Calculated properties

ωB97M-V/SMD//B3LYP-D4 gives the aqueous reaction of water with the GaAs model cluster Ga(OH)2(H2O)-AsH2 that breaks the Ga–As bond (hydrolyzed in pure water, 3 more waters included explicitly) (remark: this method missed its lab check; no saddle was found, so a constrained structure stands in for it; includes the metal's uptake of water; the metal may hold too few waters) an electronic energy of the second transition state relative to the separated reactants (Ga-As breaks) of 56.0 kJ/mol.

ωB97M-V/SMD//B3LYP-D4 predicts that the aqueous oxidation of the Si-C bond of Si(OSiH3)3-CH3 (a cluster model of a low-k organosilicate) by HO2⁻ (3 further explicit waters, etchant at 1 mol/L, multistep oxidation) (remark: this method missed its lab check; probably too high, as this functional overestimates saddles with a long O-O bond) has an electronic energy of the second transition state relative to the separated reactants (C-O forms, Si-C breaks and O-O breaks) of 59.0 kJ/mol.

ωB97M-V/SMD//B3LYP-D4 predicts that the SiH(OH)-Si + F⁻ reaction in water (Si–Si cleavage, (100)-like edge of the H-capped Si10 cage) (3 extra explicit H2O, [etchant] = 1 M, associative pathway) (remark: this method missed its lab check; no saddle was found, so a constrained structure stands in for it) has an electronic energy of the second transition state relative to the separated reactants (Si-Si breaks) of -35.6 kJ/mol.

ωB97M-V/SMD//B3LYP-D4 predicts that HF attack on the germanium model cluster GeHF2-GeH3 with Ge–Ge bond rupture in aqueous solution (3 extra explicit H2O, [etchant] = 1 M, associative pathway) (remark: this method missed its lab check; the vibrations don't confirm a saddle) has an electronic energy of the second transition state relative to the separated reactants (Ge-Ge breaks) of 119.2 kJ/mol.

ωB97M-V/SMD//B3LYP-D4 predicts that the Si(OH)F-Si + F⁻ reaction in water (Si–Si cleavage, (100)-like edge of the H-capped Si10 cage) (3 extra explicit H2O, [etchant] = 1 M, associative pathway) (remark: this method missed its lab check; no saddle was found, so a constrained structure stands in for it) has an electronic energy of the second transition state relative to the separated reactants (Si-Si breaks) of -58.8 kJ/mol.

ωB97M-V/SMD//B3LYP-D4 gives the aqueous cleavage of the Si-O bond of SiF3-OSO2OH (a cluster model of SiO2 in sulfuric acid) by acid hydrolysis with H3O⁺ (3 further explicit waters, etchant at 1 mol/L, associative path) (remark: this method missed its lab check; no saddle was found, so a constrained structure stands in for it; probably too high, as the hydronium must stay beside the bond) an electronic energy of the second transition state relative to the separated reactants (Si-O forms) of -56.2 kJ/mol.

ωB97M-V/SMD//B3LYP-D4 gives the cleavage of the Si–Si bond in the Si cluster model Si(SiH3)2(OH)-SiH3 by aqueous HF2⁻ (4 extra explicit H2O, [etchant] = 1 M, associative pathway) (remark: this method missed its lab check; no saddle was found, so a constrained structure stands in for it) an electronic energy of the second transition state relative to the separated reactants (Si-Si breaks) of 9.2 kJ/mol.

ωB97M-V/SMD//B3LYP-D4 predicts that Ge–Si bond oxidation in GeH(SiH3)2-SiH3 (SiGe model cluster) by aqueous HO2⁻ (3 additional explicit water molecules, 1 M etchant, stepwise oxidation) (remark: this method missed its lab check; no saddle was found, so a constrained structure stands in for it) has an electronic energy of the second transition state relative to the separated reactants (Ge-Si breaks) of -39.1 kJ/mol.

ωB97M-V/SMD//B3LYP-D4 gives Si-O bond cleavage in SiH3-OH by H3PO4 in aqueous solution (3 extra explicit H2O, [etchant] = 1 M, associative pathway) (remark: this method missed its lab check; no saddle was found, so a constrained structure stands in for it) an electronic energy of the second transition state relative to the separated reactants (Si-O breaks) of -16.7 kJ/mol.

ωB97M-V/SMD//B3LYP-D4 predicts that aqueous H2O2 oxidation of the Ge–H bond in the SiGe model cluster Ge(SiH3)F2–H (3 additional explicit water molecules, 1 M etchant, stepwise oxidation) (remark: this method missed its lab check; probably too high, as this functional overestimates saddles with a long O-O bond) has an electronic energy of the second transition state relative to the separated reactants (H-O forms, Ge-H breaks and O-O breaks) of 77.9 kJ/mol.

ωB97M-V/SMD//B3LYP-D4 gives the aqueous oxidation of the Ge-H bond of Ge(OH)3-H by H2O2 (3 further explicit waters, etchant at 1 mol/L, multistep oxidation) (remark: this method missed its lab check; probably too high, as this functional overestimates saddles with a long O-O bond) an electronic energy of the second transition state relative to the separated reactants (H-O forms, Ge-H breaks and O-O breaks) of 80.0 kJ/mol.

ωB97M-V/SMD//B3LYP-D4 predicts that aqueous-phase oxidation of SiH2F-H at the Si-H bond by the HO2⁻ anion (3 additional explicit water molecules, 1 M etchant, stepwise oxidation) (remark: this method missed its lab check; probably too high, as this functional overestimates saddles with a long O-O bond) has an electronic energy of the second transition state relative to the separated reactants (H-O forms, Si-H breaks, O-O breaks and H transfer) of -10.6 kJ/mol.

ωB97M-V/SMD//B3LYP-D4 predicts that the cleavage of the Si–Ge bond by aqueous F⁻ in the SiH(GeH3)2-GeH3 cluster model of SiGe (3 extra explicit H2O, [etchant] = 1 M, associative pathway) (remark: this method missed its lab check; no saddle was found, so a constrained structure stands in for it) has an electronic energy of the second transition state relative to the separated reactants (Si-Ge breaks) of 18.9 kJ/mol.

ωB97M-V/SMD//B3LYP-D4 gives the oxidation of the Si–H bond in the SiGe cluster model SiH2(GeH3)–H by HO2⁻ in water (3 additional explicit water molecules, 1 M etchant, stepwise oxidation) (remark: this method missed its lab check; probably too high, as this functional overestimates saddles with a long O-O bond) an electronic energy of the second transition state relative to the separated reactants (H-O forms, Si-H breaks, O-O breaks and H transfer) of 35.7 kJ/mol.

ωB97M-V/SMD//B3LYP-D4 gives the aqueous cleavage of the Ge-H bond of GeH(GeH3)(OH)-H (a cluster model of germanium) by F⁻ (3 further explicit waters, etchant at 1 mol/L, associative path) (remark: this method missed its lab check; no saddle was found, so a constrained structure stands in for it) an electronic energy of the second transition state relative to the separated reactants (Ge-H breaks) of 87.8 kJ/mol.

ωB97M-V/SMD//B3LYP-D4 gives the aqueous cleavage of the Zr-N bond of Zr(OH)3-NHZr(OH)3 (a cluster model of the oxidised surface of a nitride of Zr) by HF with H3O⁺ (3 further explicit waters, etchant at 1 mol/L, its parts already together, a path on which the metal first binds the new group) (remark: this method missed its lab check; no saddle was found, so a constrained structure stands in for it; includes the metal's uptake of water; the metal may hold too few waters; forms with a further bridge, which can be much lower, were left out) an electronic energy of the second transition state relative to the separated reactants (Zr-N breaks) of -238.6 kJ/mol.

ωB97M-V/SMD//B3LYP-D4 gives the aqueous cleavage of the Si-O bond of SiH2(OH)-OSiH3 (a cluster model of hydrogen silsesquioxane) by F⁻ (3 further explicit waters, etchant at 1 mol/L, associative path) (remark: this method missed its lab check; no saddle was found, so a constrained structure stands in for it) an electronic energy of the second transition state relative to the separated reactants (Si-O breaks) of -6.5 kJ/mol.

ωB97M-V/SMD//B3LYP-D4 gives the aqueous cleavage of the Si-O bond of Si(CH=CH2)(OH)2-OSiH3 (a cluster model of a low-k film or a silane's monolayer) by acid hydrolysis with H3O⁺ (3 extra explicit H2O, [etchant] = 1 M, associative pathway) (remark: this method missed its lab check; a structure keeps a stray imaginary mode; probably too high, as the hydronium must stay beside the bond) an electronic energy of the second transition state relative to the separated reactants (Si-O breaks and H transfer) of 24.1 kJ/mol.

ωB97M-V/SMD//B3LYP-D4 gives the splitting of the Ge–Ge bond of the SiGe model cluster GeH(SiH3)2-GeH3 in water with HF2⁻ as the etching species (direct reaction in 1 M etchant without forming an adduct, 3 extra explicit solvent waters) (remark: this method missed its lab check; no saddle was found, so a constrained structure stands in for it; a structure keeps a stray imaginary mode) an electronic energy of the second transition state relative to the separated reactants (Ge-O forms and H transfer) of 116.2 kJ/mol.

ωB97M-V/SMD//B3LYP-D4 predicts that Ge-Ge bond cleavage in Ge(GeH3)F2-GeH3 (a cluster model of germanium) by HF2⁻ in aqueous solution (3 extra explicit H2O, [etchant] = 1 M, associative pathway) (remark: this method missed its lab check; the vibrations don't confirm a saddle) has an electronic energy of the second transition state relative to the separated reactants (Ge-F forms, Ge-Ge breaks and H transfer) of 73.5 kJ/mol.

ωB97M-V/SMD//B3LYP-D4 predicts that aqueous-phase oxidation of the Ge-H bond in the Ge(GeH3)(OH)2-H cluster model of Ge by the HO2⁻ anion (3 additional explicit water molecules, 1 M etchant, stepwise oxidation) (remark: this method missed its lab check; probably too high, as this functional overestimates saddles with a long O-O bond) has an electronic energy of the second transition state relative to the separated reactants (H-O forms, Ge-H breaks and O-O breaks) of 50.8 kJ/mol.

ωB97M-V/SMD//B3LYP-D4 gives B-F bond rupture in [B(OH)F2-F]⁻ by H3O⁺ attack (aqueous acid hydrolysis) (dissociative mechanism, 3 additional explicit waters, etchant concentration 1 mol/L) (remark: this method missed its lab check; no saddle was found, so a constrained structure stands in for it) an electronic energy of the second transition state relative to the separated reactants (B-O forms) of 20.0 kJ/mol.

ωB97M-V/SMD//B3LYP-D4 predicts that the wet-etch step in which aqueous H3O⁺ hydrolyzes the Si-C bond of a Si(OH)3-CH2SiH3 cluster representing SiC or SiCO (1 further explicit water, etchant at 1 mol/L, dissociative path) (remark: this method missed its lab check; no saddle was found, so a constrained structure stands in for it; with so few waters the separated reactants lie too high, so the etchant seems too reactive) has an electronic energy of the second transition state relative to the separated reactants (Si-C breaks) of 98.3 kJ/mol and an electronic energy of the third transition state relative to the separated reactants (Si-O forms) of 73.2 kJ/mol.

ωB97M-V/SMD//B3LYP-D4 predicts that the aqueous cleavage of the Ti-O bond of TiF3-OTi(OH)3 (a cluster model of TiO2) by HF (3 further explicit waters, etchant at 1 mol/L, a path on which the metal first binds the new group) (remark: this method missed its lab check; no saddle was found, so a constrained structure stands in for it; includes the metal's uptake of water; the metal may hold too few waters; forms with a further bridge, which can be much lower, were left out) has an electronic energy of the second transition state relative to the separated reactants (Ti-O breaks) of -89.1 kJ/mol.